Computed values

amorphous-phase InGaZnO$_{4}$, In atom (neighbours O at 2.01, 2.07, 2.09 and 2.17 Å; nearest metal Ga at 3.34 Å; 3.97 Å from the defect) at interstitial H (charge 0; as H on metal; nearest metals Zn at 1.8 Å, Zn at 2.7 Å, Ga at 3.0 Å, Ga at 3.3 Å and Ga at 3.3 Å) by r²SCAN (remark: a learned potential made the glass; this form is never the stable one in HSE06) -> net s spin on the atom (in its PAW sphere) 0.000 electrons, net p spin on the atom (in its PAW sphere) 0.000 electrons, net d spin on the atom (in its PAW sphere) 0.000 electrons
amorphous ternary oxide containing gallium and zinc in a mole ratio of 5 to 1, Ga atom (neighbours O at 1.84, 1.85, 1.90 and 2.28 Å; nearest metal Ga at 2.96 Å; 2.5 Å from the defect) with the most spin in its sphere at an O vacancy (charge +1; the missing O was bonded to 2 Ga and 1 Zn; nearest metals Ga at 1.7 Å, Ga at 2.5 Å, Zn at 2.8 Å, Ga at 3.4 Å and Ga at 3.6 Å) by LAK on r²SCAN geometries (remark: a learned potential made the glass; it may ionize in a larger cell; this form is never the stable one in HSE06) -> net s spin on the atom (in its PAW sphere) 0.082 electrons, net p spin on the atom (in its PAW sphere) 0.059 electrons, net d spin on the atom (in its PAW sphere) 0.006 electrons
a-In–Ga–Zn–O with cation ratio In:Ga:Zn = 2:1:1, Ga atom (neighbours O at 1.80, 1.90 and 1.98 Å; nearest metal In at 2.99 Å; 1.69 Å from the defect) with the most spin in its sphere at an O vacancy holding one H (charge 0; as H on metal; the missing O was bonded to 3 In and 1 Zn; nearest metals Ga at 1.7 Å, In at 1.8 Å, In at 2.3 Å, Zn at 2.9 Å and In at 3.6 Å) by r²SCAN (remark: a learned potential made the glass; this form is never the stable one in HSE06) -> net s spin on the atom (in its PAW sphere) 0.120 electrons, net p spin on the atom (in its PAW sphere) 0.106 electrons, net d spin on the atom (in its PAW sphere) 0.002 electrons
a-In–Ga–Zn–O with cation ratio In:Ga:Zn = 2:3:1, O atom (neighbours Ga at 1.90 Å (which has 5 O), Ga at 1.94 Å (5 O), Ga at 1.98 Å (5 O), Zn at 2.15 Å (5 O); 2.46 Å from the defect) at interstitial H (charge 0; as H on metal; nearest metals Zn at 1.8 Å, Ga at 2.6 Å, Ga at 2.7 Å, Ga at 2.9 Å and Zn at 3.1 Å) by LAK on r²SCAN geometries (remark: a learned potential made the glass; this form is never the stable one in HSE06) -> net s spin on the atom (in its PAW sphere) 0.005 electrons, net p spin on the atom (in its PAW sphere) 0.074 electrons